{"compound": "Rh2SnY5", "space_group": "I4/mcm, No. 140", "method": "r²SCAN", "states at the Fermi level [per eV per atom]": 0.91}
{"compound": "Ca2Au6Ga", "space_group": "P-3m1", "method": "r²SCAN", "bulk modulus [GPa]": 94}
{"compound": "K4La3NpS8", "space_group": "R-3m, No. 166", "method": "r²SCAN+rVV10", "electron mass (in the ab plane) [m_e]": 0.62, "electron mass (along c) [m_e]": 0.82}
{"compound": "Ti3NbMn2", "space_group": "P4/mmm", "method": "r²SCAN", "volume [Å³/atom]": 14.8}
{"compound": "InLa2Mg3Ni2", "space_group": "Cm, No. 8", "method": "r²SCAN", "mean Bader basin volume (La) [Å³]": 25.9, "mean Bader basin volume (Mg) [Å³]": 10.9, "mean Bader basin volume (Ni) [Å³]": 30.6, "mean Bader basin volume (In) [Å³]": 31.5}
{"compound": "Cl6NaPuV", "space_group": "P-31c, No. 163", "method": "r²SCAN+U+rVV10", "magnetisation [T]": 0.15}
{"compound": "GeMnZn2", "space_group": "P4/mmm, No. 123", "method": "r²SCAN", "nearest neighbours (Mn–Ge) [Å]": 2.69, "nearest neighbours (Zn–Zn) [Å]": 2.69}
{"compound": "Na2O8PWY", "space_group": "Ibca, No. 73", "method": "r²SCAN", "electron density of states mass [m_e]": 4.4, "effective density of conduction states at 300 K [per cm³]": 2.3e+20, "distance to the next conduction band [eV]": 0.00, "hole mass [m_e]": 14, "hole density of states mass [m_e]": 14, "effective density of valence states at 300 K [per cm³]": 1.3e+21}
{"compound": "AsKO6Te", "space_group": "P312, No. 149", "method": "r²SCAN", "hole mass (in the ab plane) [m_e]": 11, "hole mass (along c) [m_e]": 30}
{"compound": "Al4Co2IrNi", "space_group": "R-3m, No. 166", "method": "r²SCAN", "states at the Fermi level [per eV per atom]": 0.20}
{"compound": "Au3V", "space_group": "P4/mmm, No. 123", "method": "r²SCAN", "reflectance (450 nm) [%]": 57, "reflectance (550 nm) [%]": 58, "reflectance (633 nm) [%]": 60, "reflectance (650 nm) [%]": 60}
{"compound": "BNZr3", "space_group": "Cmcm, No. 63", "method": "r²SCAN", "mean Bader charge (Zr) [e]": 1.34, "mean Bader charge (B) [e]": -2.06, "mean Bader charge (N) [e]": -1.94}
{"compound": "AlMg5Sc6", "space_group": "Cmmm, No. 65", "method": "r²SCAN", "bulk modulus [GPa]": 56}
{"compound": "Au3Mg2Pd3", "space_group": "Pmmm, No. 47", "method": "r²SCAN", "states at Fermi level with spin-orbit coupling [per eV per atom]": 0.22}
{"compound": "SrLa4Pd4", "space_group": "I4/m", "method": "r²SCAN", "remark": "metallic, and in good metals electrons carry most of the heat", "bulk over shear modulus": 2.73, "longitudinal sound speed [km/s]": 3.16, "transverse sound speed [km/s]": 1.57, "mean sound speed [km/s]": 1.76, "Debye temperature [K]": 167, "minimum lattice thermal conductivity [W/(m K)]": 0.35}
{"compound": "Sr2ZnH6", "space_group": "P-3m1", "method": "r²SCAN", "nearest neighbours (Zn–H) [Å]": 1.83, "nearest neighbours (Sr–H) [Å]": 2.56}
{"compound": "CaH6NaY", "space_group": "P-6, No. 174", "method": "r²SCAN", "quadrupole coupling size (Ca) [MHz]": 0.076, "highest NQR line (Ca) [MHz]": 0.016, "field gradient Vzz (Y) [×10²¹ V/m²]": -6.26, "field gradient's asymmetry (Y)": 0.00}
{"compound": "RhTaZr2", "space_group": "P4/mmm, No. 123", "method": "r²SCAN", "permittivity at 633 nm (ε1)": -5.9, "permittivity at 633 nm (ε2)": 21}
{"compound": "NbNi3Zn2", "space_group": "P4/mmm, No. 123", "method": "r²SCAN", "permittivity at 633 nm (ε1)": -8.3, "permittivity at 633 nm (ε2)": 19}
{"compound": "LuO6Ra2Re", "space_group": "Fm-3m, No. 225", "method": "r²SCAN", "sizes of spin moments (with spin-orbit coupling, Re) [μB]": 0.83}
{"compound": "NbCoPd", "space_group": "Cmcm", "method": "r²SCAN", "Neel temperature [K]": 399, "mean field temperature [K]": 511, "Curie Weiss temperature [K]": -242, "magnon bandwidth [meV]": 289, "fastest magnon speed [km/s]": 87, "slowest magnon speed [km/s]": 65}
{"compound": "MnS3Sn", "space_group": "Pnma, No. 62", "system": "recoil-free γ-ray resonance absorption by tin-119", "method": "r²SCAN+rVV10", "isomer shift against CaSnO3 or SnO2 (Sn) [mm/s]": 3.24, "quadrupole splitting (Sn) [mm/s]": 1.09, "field gradient Vzz (Sn) [×10²¹ V/m²]": -12.4, "field gradient's asymmetry (Sn)": 0.58}
{"compound": "BaP2Pd", "space_group": "Amm2, No. 38", "method": "HSE06", "calculated band gap [eV]": 0.00}
{"compound": "Cl5GaK4", "space_group": "I4/m, No. 87", "method": "r²SCAN+rVV10", "distance to the next valence band [eV]": 1.71}
{"compound": "AlLa2Rh2", "space_group": "C2/c, No. 15", "method": "r²SCAN", "states at the Fermi level [per eV per atom]": 0.43}
{"compound": "Cs3FO", "space_group": "P2_1/m, No. 11", "method": "HSE06", "calculated least direct gap [eV]": 2.73, "calculated band gap with spin-orbit coupling [eV]": 2.60}
{"compound": "CrCuRh2", "space_group": "Pmmm, No. 47", "method": "r²SCAN", "net magnetic moment [μB/atom]": 0.00}
{"compound": "O8Si2V3", "space_group": "Pc, No. 7", "method": "r²SCAN+U", "hole mass (along c) [m_e]": 2.3}
{"compound": "Al5Ru6W", "space_group": "Cmmm, No. 65", "method": "r²SCAN", "bulk modulus [GPa]": 241}
{"compound": "KSnBi", "space_group": "P63mc", "method": "r²SCAN+rVV10", "field gradient Vzz (K) [×10²¹ V/m²]": -0.56, "field gradient's asymmetry (K)": 0.00, "quadrupole coupling size (K) [MHz]": 0.822, "highest NQR line (K) [MHz]": 0.411, "field gradient Vzz (Sn) [×10²¹ V/m²]": -13.9, "field gradient's asymmetry (Sn)": 0.00}
{"compound": "CsHgBr3", "space_group": "Pm-3m", "method": "r²SCAN+rVV10", "plasma frequency [eV]": 1.40, "rms Fermi velocity [×10⁵ m/s]": 3.82, "resistivity times mean free path [×10⁻¹⁶ Ω m²]": 127}
{"compound": "AlSc3", "space_group": "Pm-3m, No. 221", "method": "r²SCAN", "electrons per atom (filled shells, Sc 3d)": 1.9, "band centre from the Fermi level (filled shells, Sc 3d) [eV]": -1.09, "electrons per atom (filled shells, Al 3p)": 2.8, "band centre from the Fermi level (filled shells, Al 3p) [eV]": -1.84}